DFT results

With SevenNet-0 (machine-learned potential), we obtain for the Sn_{Ta} defect (16-fold site) in Ta₃Nb₃Co₇ in R3m (1 out of 12) a ΔE_sub of 0.60 eV.
With DFT-r2SCAN, we obtain for the (11-20) surface of Co3AgCu3 in R3m (6.4 Å film) a surface energy γ of 1.70 J/m2.